monoclinic Ga2O3, N substituting for O (N_O), threefold-coordinated O site with two tetrahedral Ga neighbors, +1 charge state, N displaced off-site, free-carrier scattering neglected, defect concentration 1×10²⁰ cm⁻³; r²SCAN + T-matrix and Boltzmann transport (remark: this method missed its lab check on dopants that give free carriers; the defect's scattering is probably a little low; the longest shear waves are probably too slow); average phonon-defect scattering rate at 1 THz due to force-constant changes only: 0.18 ns⁻¹
beta-Si3N4, Li substituting for Si (Li_Si), defect charge -3, concentration 1e20 cm⁻³, carrier-phonon scattering not included; HSE06 (partly with r²SCAN force constants) + T-matrix and Boltzmann transport (remark: the same calculation in r2SCAN missed its lab check on dopants that give free carriers; the defect's scattering is probably a little low; this method makes the pure crystal's conductivity far too high); average phonon-defect scattering rate at 2 THz due to force-constant changes only: 0.84 ns⁻¹; average phonon-defect scattering rate at 3 THz due to force-constant changes only: 13 ns⁻¹; average phonon-defect scattering rate at 4 THz due to force-constant changes only: 23 ns⁻¹; average phonon-defect scattering rate at 6 THz due to force-constant changes only: 230 ns⁻¹; average phonon-defect scattering rate at 8 THz due to force-constant changes only: 220 ns⁻¹; average phonon-defect scattering rate at 12 THz due to force-constant changes only: 180 ns⁻¹